Simulation summary

Q: What does DFT-r2SCAN give for Au3Ag4Pd [C2/m]?
A: The Fermi-level DOS including spin-orbit effects is 0.30 per eV per atom.

Task: estimate the DFT-r2SCAN result for La2TaIr4Si3 [P-4m2].
Answer: Fermi-level DOS including spin-orbit effects 0.63 per eV per atom and spin-orbit-corrected cohesive energy E_coh 6.49 eV per atom

Q: What does DFT-r2SCAN give for Ta4NiAs [I422]?
A: The Fermi-level DOS including spin-orbit effects is 0.54 per eV per atom.

Task: estimate the DFT-r2SCAN result for TiTaN [Pnma].
Answer: Fermi-level DOS including spin-orbit effects 0.28 per eV per atom and spin-orbit-corrected cohesive energy E_coh 6.90 eV per atom

Q: What does r2SCAN+rVV10 give for SnSbSe3 [P21/m]?
A: The Fermi-level DOS including spin-orbit effects is 0.47 per eV per atom.

Q: What does r2SCAN+rVV10 give for CaPtBr5 [C2/c]?
A: The Fermi-level DOS including spin-orbit effects is 0.11 per eV per atom.

Task: estimate the DFT-r2SCAN result for Au4Pd3Ta [C2/m].
Answer: Fermi-level DOS including spin-orbit effects 0.47 per eV per atom

Q: What does DFT-r2SCAN give for Ti2TaAu [P4/mmm]?
A: The Fermi-level DOS including spin-orbit effects is 0.88 per eV per atom.

Q: What does DFT-r2SCAN give for AlGa4Pt3La2 [P-4m2]?
A: The Fermi-level DOS including spin-orbit effects is 0.56 per eV per atom.

Task: estimate the DFT-r2SCAN result for GaCuPdIr [F-43m].
Answer: Fermi-level DOS including spin-orbit effects 0.33 per eV per atom

Q: What does DFT-r2SCAN give for Sn3Ca [P4mm]?
A: The Fermi-level DOS including spin-orbit effects is 0.22 per eV per atom.

Task: estimate the r2SCAN+rVV10 result for hydrogen telluride [P2_1/m].
Answer: Fermi-level DOS including spin-orbit effects 0.14 per eV per atom